Task: estimate the PBEsol+D3(BJ) result for the (001) surface plane of LiUN2 (I41/amd) (16.5 Å film) (remark: doubtful: it includes the strain energy of another functional's geometry).
Answer: γ_surf 1.4 J m-2

Task: estimate the r2SCAN result for the (10-10) surface plane of LuIrAl (P-62m) (12.0 Å film).
Answer: γ_surf 1.8 J m-2

Task: estimate the SevenNet-0 (machine-learned potential) result for the (001) surface plane of γ-MnO2 (C2/m) (6.0 Å film) (remark: not the ground state).
Answer: γ_surf 0.6 J m-2

Q: What does PBEsol give for the (001) surface plane of MgIr2O6 (P42/mnm) (13.9 Å film)?
A: The γ_surf is 2.5 J m-2.

Task: estimate the HSE12s result for the (11-20) surface plane of Co2AgCu (R3m) (6.5 Å film) (remark: doubtful: it includes the strain energy of another functional's geometry).
Answer: γ_surf 0.8 J m-2

Task: estimate the HSE06 result for the (110) surface plane of Ta8Ir (I4/mmm) (13.7 Å film) (remark: doubtful: it includes the strain energy of another functional's geometry).
Answer: γ_surf 2.9 J m-2

Task: estimate the PBEsol result for the (110) surface plane of thortveitite-type Co2P2O7 (15.0 Å film) (remark: doubtful: the cell isn't fully relaxed).
Answer: γ_surf 0.4 J m-2

Q: What does mBEEF give for the (11-20) surface plane of NiAs-type TiS (8.0 Å film) (remark: doubtful: it includes the strain energy of another functional's geometry)?
A: The γ_surf is 1.1 J m-2.

Q: What does HSE06 give for the (101) surface of Hf2Ge (I4/mcm) (6.1 Å film) (remark: doubtful: it includes the strain energy of another functional's geometry)?
A: The γ_surf is 2.2 J m-2.

Task: estimate the HSE06 result for the (100) surface plane of CaPdNiP2 (I-4m2) (4.0 Å film) (remark: doubtful: it includes the strain energy of another functional's geometry).
Answer: γ_surf 0.9 J m-2

Q: What does PBEsol give for the (001) surface plane of Ti2NbPd8 (C2/m) (18.0 Å film)?
A: The γ_surf is 2.0 J m-2.

Task: estimate the PBEsol result for the (100) surface of Ba3Al2Ge2 (Immm) (10.8 Å film).
Answer: γ_surf 0.8 J m-2

Task: estimate the PBEsol result for the (11-20) surface plane of Sc2ZrN2 (R-3m) (9.6 Å film).
Answer: γ_surf 2.2 J m-2

Task: estimate the PET-MAD-S 1.6 (machine-learned potential) result for the (10-10) surface plane of AuCu5 (P-62m) (15.6 Å film).
Answer: γ_surf 1.7 J m-2

Q: What does r2SCAN give for the (10-11) surface plane of FeCo2Ni2 (R-3m) (8.5 Å film)?
A: The γ_surf is 2.6 J m-2.

Task: estimate the PET-OMat-S (machine-learned potential) result for the (11-20) surface plane of TaMoSi2C4 (P3m1) (7.8 Å film).
Answer: γ_surf 1.9 J m-2